{"formula": "Sr2ScIr4Sn3", "sg": "P-4m2", "xc": "r2SCAN", "electrons per atom (filled shells, Sc 3d)": 1.8, "band centre from the Fermi level (filled shells, Sc 3d) [eV]": -2.42, "electrons per atom (filled shells, Ir 5d)": 8.3, "band centre from the Fermi level (filled shells, Ir 5d) [eV]": -2.46, "electrons per atom (filled shells, Sn 5s)": 1.5, "band centre from the Fermi level (filled shells, Sn 5s) [eV]": -8.12}
{"formula": "Co9FeO20", "sg": "P-1", "xc": "r2SCAN+U+rVV10", "electrons per atom (filled shells, Co 3d)": 6.9, "band centre from the valence band top (filled shells, Co 3d) [eV]": -3.92, "electrons per atom (filled shells, Fe 3d)": 5.6, "band centre from the valence band top (filled shells, Fe 3d) [eV]": -6.02, "electrons per atom (filled shells, O 2p)": 4.8, "band centre from the valence band top (filled shells, O 2p) [eV]": -3.45}
{"formula": "Sr2ZrSnO6", "sg": "Fm-3m", "xc": "r2SCAN", "electrons per atom (filled shells, Zr 4d)": 1.9, "band centre from the valence band top (filled shells, Zr 4d) [eV]": -2.99, "electrons per atom (filled shells, Sn 5s)": 0.6, "band centre from the valence band top (filled shells, Sn 5s) [eV]": -6.24, "electrons per atom (filled shells, Sn 5p)": 0.9, "band centre from the valence band top (filled shells, Sn 5p) [eV]": -3.79}
{"formula": "Ca2Pt3CuSn4", "sg": "P-4m2", "xc": "r2SCAN", "electrons per atom (filled shells, Sn 5p)": 3.0, "band centre from the Fermi level (filled shells, Sn 5p) [eV]": -3.32}